## thallium silver nickel fluoride (TlAgNiF4) (I4mm)
LDA+U results
net moment: 0.3 μB/atom

## 33R-silicon carbide (R3m), -0.5% [1-100] uniaxial strain
PET-MAD-S 1.6+D3(BJ) (machine-learned potential) results
energy relative to the unstrained cell: 0.327 meV/atom
uniaxial stress, positive in tension: -2.110 GPa